Simulation summary

According to RPBE//rev-vdW-DF2, I adatom on Al-terminated NiAl(100) (remark: the same calculation in rev-vdW-DF2 missed its lab check on binding energies) has a ΔG of adsorption at 200 °C and a pressure of 10 Pa, harmonic adsorbate model of -1.88 eV, a ΔG of adsorption at 300 °C and a pressure of 10 Pa, harmonic adsorbate model of -1.67 eV and a ΔG of adsorption at 400 °C and a pressure of 10 Pa, harmonic adsorbate model of -1.47 eV.
According to r²SCAN+rVV10, a gain peak (mostly the symmetric C-H stretch of CH3 bonded to Si; the lower in wavenumber of 2 such) in the infrared difference spectrum (after less before, reacting groups only, field normal to the surface, 20 cm-1 line width) of the step SiMe3Cl → SiMe3* + Cl* on HfO2(-111) (monoclinic, clean surface) (supercell cross-section 1.3 nm²) (remark: such values missed their lab check in r2SCAN+rVV10; the product may have lower forms) has a harmonic frequency ω of 2960 1/cm.
According to B3LYP-D4/C-PCM, the third intermediate in the aqueous cleavage of the Si-N bond of Si(NHSiH3)(OH)2-NHSiH3 (a cluster model of silicon nitride) by HF with H3O⁺ (3 further explicit waters, etchant at 1 mol/L, its parts already together, associative path; at this point: adduct) has an internuclear distance of the scissile Si–N bond to the leaving group of 1.967 Å, a d(Si–F) of the new bond of 1.637 Å and an angle between the newly formed bond and the leaving-group bond of 87 °.
At the CCSD(T)//ωB97X-D3(BJ) level, the gas-phase dissociative ionization e⁻ + MgCp(SMe) → Mg(SMe) + Cp⁺ + 2 e⁻ (remark: not checked against measurements) shows a thermochemical onset at 0 K of 12.05 eV.
According to harmonic transition-state theory on r²SCAN+rVV10//rev-vdW-DF2, the splitting of surface-bound CHCHNH into surface-bound CHCHN and one hydrogen adatom on the nickel/silicon-terminated (010) face of NiSi (b the shortest axis, c the longest) (remark: the same calculation in rev-vdW-DF2 missed its lab check on barriers) has a log10 k_fwd (s⁻¹) at 200 °C of 1.6, a log10 k_fwd (s⁻¹) at 300 °C of 3.6, a log10 k_fwd (s⁻¹) at 400 °C of 5.0 and a log10 kb (s⁻¹ per site, unit coverages) at 300 °C of 4.4.
At the DFT-HSE06 level, V_O in a-In-Ga-Sn-O (In:Ga:Sn = 1:1:1) (remark: a learned potential made the glass; not checked against measurements; the RPA puts such levels lower in energy; some of its traps are shallow in r2SCAN, and may ionise in a larger cell) shows a σ of ε(+2/0) over sites of 0.46 eV, a SD of the (+2/0) CTL over sites, with any downhill hop taken in both charge states of 0.45 eV and a SD over sites of the +2/0 charge transition level, without a site change between charge states of 0.35 eV.
According to DFT-r2SCAN, nitrogen on the oxygen site with added hydrogen near the interface of a-Al2O3 on a-InGaZnO4 (distance from interface 1 into the amorphous Al2O3: 2.7 Å) (remark: one site in one model; shallow levels aren't counted; the passivant doesn't stay bonded at the defect; includes a wider rearrangement of the stack; a more oxidized form may be more stable; its depth differs with its charge) has a thermodynamically stable charge state with EF at the valence band maximum of amorphous InGaZnO4 of 6 e and a charge state of lowest formation energy at the conduction band minimum of amorphous InGaZnO4 of 0.00 e.
At the transition-state theory on HSE06-D3(BJ)//r²SCAN+rVV10 with a CCSD(T) cluster correction level, the reaction O-SiI3* + H2O → O-SiI2(OH)* + HI (co-reactant's ligand exchange; following O-H* + SiI4 → O-SiI3* + HI; the grafted Si is bonded to one O of the surface) on α-cristobalite SiO2(101) with 4.9 single silanols per nm² (1.63 nm² cell) (remark: r2SCAN+rVV10 missed its lab check on barriers) shows a log_10 r for barrier crossing from the gas phase (r in s⁻¹ per unoccupied site, p = 1 Torr, T = 100 °C) of -3.5, a log_10 r for barrier crossing from the gas phase (r in s⁻¹ per unoccupied site, p = 1 Torr, T = 200 °C) of -2.6, a log_10 r for barrier crossing from the gas phase (r in s⁻¹ per unoccupied site, p = 1 Torr, T = 300 °C) of -2.1, a log_10 r for barrier crossing from the gas phase (r in s⁻¹ per unoccupied site, p = 1 Torr, T = 400 °C) of -1.6, a log10 of the rate constant (s⁻¹) for reaction from the adsorbed state at 100 °C of -1.5 and a log10 of the rate constant (s⁻¹) for reaction from the adsorbed state at 200 °C of 1.2.